Computed values

Ni3Sn4 on ZnO(000-1) | r2SCAN with HSE06 band edges (remark: this method failed its lab check) | electron injection barrier 0.10 eV | hole injection barrier 2.40 eV
Ru(0001)–SiO2(111) (α-cristobalite type) interface | r2SCAN+rVV10 | interlayer distance at the interface 2.00 Å
Zr_Co at the CoSi2(001)/Si(001) interface with 0.5 ML Co, 0.84×10¹⁴ per cm² | r²SCAN (remark: another sort of site lies lower; the contact is strongly strained; an idealized interface; this method failed its lab check) | dopant energy at the interface relative to that in bulk CoSi2 -2.43 eV
InP(110) (F-43m)/HoAuSn(110) (F-43m) stack | r2SCAN+rVV10 | ideal work of separation 1.54 J m⁻² | minimum interfacial distance 2.56 Å | interfacial dipole shift 0.49 eV
Fm-3m CoSi2(111) on Pm-3m ZrRu(110) | r2SCAN+rVV10 | ideal work of separation 4.08 J m⁻² | minimum interfacial distance 2.33 Å | Φ(CoSi2) − Φ(ZrRu) 0.92 eV
Ba0.5Pb0.5Ti0.5Ge0.5O3/SrSn0.5Ti0.5O3 grown on SrSn0.5Ti0.5O3(001) | a dielectric-dependent hybrid + SOC | valence-band edge of Ba0.5Pb0.5Ti0.5Ge0.5O3 above that of SrSn0.5Ti0.5O3 1.065 eV | calculated band gap E_g of Ba0.5Pb0.5Ti0.5Ge0.5O3 3.453 eV | calculated band gap E_g of SrSn0.5Ti0.5O3 5.251 eV
crystalline Ti3HfN4/a-ZrO2 interface, with 4.5 O/nm² at the interface | r²SCAN (remark: a learned potential made the glass) | Φ_m,vac (separated metal slab) 5.983 eV
YPt2(100) (Fd-3m)/Sr2ZnN2(001) (I4/mmm) stack | r2SCAN+rVV10 | minimum interfacial distance 2.05 Å | interfacial dipole shift 3.00 eV
In0.125Al0.875As0.625P0.375/In0.375Ga0.625As0.4375P0.5625 grown on AlAs(001) | HSE06 + SOC | conduction-band edge of In0.375Ga0.625As0.4375P0.5625 above that of In0.125Al0.875As0.625P0.375 -0.085 eV | valence-band edge of In0.125Al0.875As0.625P0.375 above that of In0.375Ga0.625As0.4375P0.5625 -0.407 eV | calculated band gap E_g of In0.125Al0.875As0.625P0.375 1.963 eV | calculated band gap E_g of In0.375Ga0.625As0.4375P0.5625 1.471 eV
ScVO4(100) (I41/amd)/InGaSb2(100) (P-4m2) [zincblende (110)] stack | r2SCAN+rVV10 | ideal work of separation 0.64 J m⁻² | minimum interfacial distance 2.23 Å | interfacial dipole shift 0.40 eV
AlGaN (Al content 43.75%)/AlGaN (Al content 75%) grown on AlN(0001) | HSE06 + SOC (remark: this method failed a lab check: barrier for holes) | valence-band edge of Al0.4375Ga0.5625N above that of Al0.75Ga0.25N 0.350 eV
I41/amd ScVO4(101) on F-43m ZnS(110) | r2SCAN+rVV10 with HSE06 band edges | valence-band edge of ScVO4 above that of ZnS -1.81 eV | conduction-band edge of ScVO4 above that of ZnS -1.07 eV
Si→Bi substitution at the CoSi2(001)/Si(001) interface (7-fold coordination model), 0.84×10¹⁴ per cm² | r²SCAN (remark: the contact is strongly strained; the reference site may not be converged; an idealized interface; this method failed its lab check) | impurity energy at the interface relative to the Si interior -0.60 eV | dopant energy at the interface relative to that in bulk CoSi2 -1.92 eV
F-43m SiC(110) on Ima2 Ca2Ga2O5(010) | r2SCAN+rVV10 | ideal work of separation 3.36 J m⁻² | minimum interfacial distance 1.64 Å | interfacial dipole shift 0.92 eV
Zr3Si2 contact on Si(111), with N segregated at the interface | r²SCAN | interfacial energy per unit area (γ_int) -0.06 J m⁻²
InGaAs2(100) (P-4m2) [zincblende (110)]/Cs2PtCl6(110) (Fm-3m) stack | r2SCAN+rVV10 | ideal work of separation 0.24 J m⁻² | minimum interfacial distance 2.69 Å | interfacial dipole shift -0.50 eV
I-42d CdSiAs2(110) on I-42d MgGeP2(110) | r2SCAN+rVV10 with HSE06 band edges (remark: not checked against measurements) | valence-band edge of CdSiAs2 above that of MgGeP2 0.65 eV | conduction-band edge of CdSiAs2 above that of MgGeP2 0.02 eV
Pm-3n W(110) on Pnma ScAlO3(100) | r2SCAN+rVV10 | minimum interfacial distance 1.95 Å | interfacial dipole shift 1.27 eV
WC(10-10) (P-6m2) on an IrAs3(100) (Im-3) substrate | r2SCAN+rVV10 with HSE06 band edges (remark: this method failed a lab check: a barrier's change between two metals on one substrate) | electron injection barrier 0.73 eV | hole injection barrier 0.00 eV
LaAlO3(01-12) (R-3c)/Cu(100) (Fm-3m) stack | r2SCAN+rVV10 (remark: this method missed its lab check) | total (electronic + ionic) dielectric constant of the film's bulk phase along the interface normal 25.7 | bulk high-frequency dielectric constant of the film material along the film normal 4.44
monolayer WSSe (S side down) on PdTe2 | r2SCAN+rVV10 | work of adhesion W_adh for rigid separation 0.283 J m⁻² | equilibrium interlayer distance d_eq 3.436 Å | contact work function 4.796 eV | ΔE_vac on adding the sheet -0.683 eV
monolayer TiS3 on CoSi2(111) | r2SCAN+rVV10 | work of adhesion W_adh for rigid separation 0.430 J m⁻² | equilibrium interlayer distance d_eq 2.928 Å | contact work function 5.210 eV | ΔE_vac on adding the sheet -0.209 eV
Pb2ZrTiO6(110) (I4mm) [perovskite (100)]/ZnGa2O4(100) (Fd-3m) stack | r2SCAN+rVV10 | ideal work of separation 2.20 J m⁻² | minimum interfacial distance 1.86 Å | interfacial dipole shift -1.94 eV
Sc3Si5 contact on Si(111), with C segregated at the interface | r²SCAN | interfacial energy per unit area (γ_int) 0.89 J m⁻²